Calculated properties

C-type yttria, V_O-Si_Y complex, charge +1, on the Y site with 6 O at 2.25 to 2.33 Å, atom: Y with 5 O at 2.20 to 2.29 Å, 2.4 Å from the defect
functional: r2SCAN ΔSCF
remark: such values missed their lab check, which had only other elements
ΔEB(Y 3d) relative to the same site in the perfect lattice: 0.37 eV
Y 3d core-level binding energy shift relative to the average over Y sites in the perfect crystal: 0.34 eV
initial-state contribution to the Y 3d core-level shift relative to the same site in the perfect crystal: 0.58 eV
core-hole screening component of the yttrium 3d XPS chemical shift vs. the same crystallographic site in the defect-free crystal: -0.21 eV